Computed values

gaseous VI (name: vanadium monoiodide) was studied in ωB97M-V//ωB97X-D3(BJ) (remark: not checked against measurements; a ground state's spin is unsure; probably a little low, as the bonds to iodine come out too short), where its vertical detachment energy of the anion equals 1.31 eV.
gaseous LaCp (name: (cyclopentadienyl)lanthanum) was studied in PBE0-D3(BJ)//ωB97X-D3(BJ) (remark: not checked against measurements), where its vertical detachment energy of the anion equals 0.60 eV.
Within ωB97M-V//ωB97X-D3(BJ), gaseous CoHCl2 (name: dichlorohydridocobalt) (remark: not checked against measurements; not a one-electron transition, so may not be a spectrum's first strong band) is found to have a vertical detachment energy of the anion of 4.42 eV.
gaseous C2HF (name: fluoroacetylene) was studied in r²SCAN-D4//ωB97X-D3(BJ) (remark: not checked against measurements; the ion is at best metastable), where its vertical detachment energy of the anion equals 1.47 eV.
Within ωB97M-V//ωB97X-D3(BJ), gaseous Fe(OH) (name: hydroxoiron) (remark: not checked against measurements) is found to have a vertical detachment energy of the anion of 1.37 eV.
gaseous AlMe3(PH3) (name: trimethyl(phosphine)aluminium) was studied in r²SCAN-D4//ωB97X-D3(BJ) (remark: not checked against measurements; the ion is at best metastable), where its vertical detachment energy of the anion equals 1.25 eV.
Within PBE0-D3(BJ)//ωB97X-D3(BJ), gaseous CrI2 (name: chromium diiodide) (remark: not checked against measurements; an electronic state is unsure; probably a little low, as the bonds to iodine come out too short) is found to have a vertical detachment energy of the anion of 2.99 eV.
gaseous ZnEt2(OH2) (name: aquadiethylzinc) was studied in B2GP-PLYP-D3(BJ)//ωB97X-D3(BJ) (remark: not checked against measurements; the ion is at best metastable), where its E(neutral) − E(anion) at the optimised anion geometry (weakly bound fragments) equals 0.58 eV.
gaseous W(O)Me2 (name: dimethyloxotungsten) was studied in PBE0-D3(BJ)//ωB97X-D3(BJ) (remark: not checked against measurements), where its vertical detachment energy of the anion equals 0.99 eV.
gaseous MnMe(CO) (name: carbonyl(methyl)manganese) was studied in B2GP-PLYP-D3(BJ)//ωB97X-D3(BJ) (remark: not checked against measurements; spin-contaminated), where its vertical detachment energy of the anion equals 0.59 eV.
Within CCSD(T)//ωB97X-D3(BJ), gaseous CoH2F (name: fluorodihydridocobalt) (remark: not checked against measurements; a structure keeps a stray imaginary mode; not a one-electron transition, so may not be a spectrum's first strong band) is found to have a vertical detachment energy of the anion of 3.39 eV.
Within ωB97M-V//ωB97X-D3(BJ), gaseous BrF (name: bromine monofluoride) (remark: not checked against measurements; spin-contaminated) is found to have a vertical detachment energy of the anion of 3.92 eV.